Compound & Symmetry & System & Functional & Remark & Result \\
\hline
PtLiSi & F-43m & - & LDA & without LO-TO splitting & highest phonon wavenumber at q = 0 (without LO–TO splitting) 437 cm⁻¹ \\
Au$_5$Pd$_3$Sn$_8$ & P-3m1 & - & r²SCAN & - & electronic density of states near the Fermi level (within about 0.4 eV) 0.356 states/eV per atom \\
Pd3Ni4 & R-3m & spins ferromagnetic & r²SCAN & doubtful: it includes the strain energy of another functional's geometry & ΔH$_f$ 0.07 eV per atom \\
ordered Ga$_{0.75}$Al$_{0.25}$As & P3m1 & - & GGA-PBE & - & V/N 23.7 Å3/atom \\